Simulation summary

According to hybrid DFT (HSE06), the $\mathrm{Hf_{Al}}$-$\mathrm{Hf_{Al}}$ complex in w-AlN (+1 charge state, S = 1/2, symmetry close to Cs) has a net spin on all the Al atoms of 0.15 electrons, a net spin on all the Hf atoms of 0.55 electrons and a net spin on all the N atoms of 0.30 electrons.
According to PBEsol on HSE06 geometries, the point defect $\mathrm{Sc_{Al}}$ in alpha-Al$_{2}$O$_{3}$ (R$\bar{3}$c, rhombohedral) (q = +1, S = 1/2, approximately C1 symmetry) has a net spin on all the Al atoms of -0.01 electrons, a net spin on all the O atoms of 1.01 electrons and a net spin on all the Sc atoms of 0.00 electrons.